Computed values

1. Ir3Ge7-type Mo₃Sb₇: r2SCAN per-atom electron population of the occupied Mo(4d) states 5.6, centroid of the occupied Mo 4d PDOS (E_F = 0) -1.77 eV, per-atom electron population of the occupied Sb(5s) states 1.6, centroid of the occupied Sb 5s PDOS (E_F = 0) -9.09 eV, per-atom electron population of the occupied Sb(5p) states 3.2, centroid of the occupied Sb 5p PDOS (E_F = 0) -2.90 eV
2. KO₈S₂Sb [P2₁/c, no. 14]: r2SCAN per-atom electron population of the occupied S(3p) states 1.3, centroid of the occupied S 3p PDOS (E_VBM = 0) -5.95 eV, per-atom electron population of the occupied O(2p) states 4.9, centroid of the occupied O 2p PDOS (E_VBM = 0) -2.81 eV
3. C10H10Cl6N2Pt [Ibam]: r2SCAN+rVV10 per-atom electron population of the occupied C(2p) states 2.7, centroid of the occupied C 2p PDOS (E_VBM = 0) -5.25 eV, per-atom electron population of the occupied Cl(3p) states 5.4, centroid of the occupied Cl 3p PDOS (E_VBM = 0) -1.72 eV
4. Ga₂Ge₂O₇ [P2₁/c, no. 14]: r2SCAN per-atom electron population of the occupied Ge(4p) states 1.0, centroid of the occupied Ge 4p PDOS (E_VBM = 0) -4.04 eV, per-atom electron population of the occupied O(2p) states 5.0, centroid of the occupied O 2p PDOS (E_VBM = 0) -2.35 eV
5. B₂CNPd₂Y₂ [P4mm, no. 99]: r2SCAN per-atom electron population of the occupied C(2p) states 3.3, centroid of the occupied C 2p PDOS (E_F = 0) -3.16 eV, per-atom electron population of the occupied N(2p) states 4.1, centroid of the occupied N 2p PDOS (E_F = 0) -4.98 eV
6. C₁₂H₁₀AgN₅O₃ [P1̄, no. 2]: r2SCAN+rVV10 per-atom electron population of the occupied N(2p) states 2.9, centroid of the occupied N 2p PDOS (E_VBM = 0) -5.74 eV, per-atom electron population of the occupied H(1s) states 0.7, centroid of the occupied H 1s PDOS (E_VBM = 0) -6.25 eV
7. Ca2BiF2 [I4/mmm]: r2SCAN per-atom electron population of the occupied Bi(6s) states 1.9, centroid of the occupied Bi 6s PDOS (E_F = 0) -10.68 eV, per-atom electron population of the occupied Bi(6p) states 4.4, centroid of the occupied Bi 6p PDOS (E_F = 0) -2.09 eV, per-atom electron population of the occupied F(2p) states 5.8, centroid of the occupied F 2p PDOS (E_F = 0) -7.45 eV
8. F₈OSb₂ [P2/c, no. 13]: r2SCAN+rVV10 per-atom electron population of the occupied Sb(5s) states 0.6, centroid of the occupied Sb 5s PDOS (E_VBM = 0) -7.77 eV, per-atom electron population of the occupied Sb(5p) states 0.9, centroid of the occupied Sb 5p PDOS (E_VBM = 0) -4.28 eV, per-atom electron population of the occupied O(2p) states 5.1, centroid of the occupied O 2p PDOS (E_VBM = 0) -1.39 eV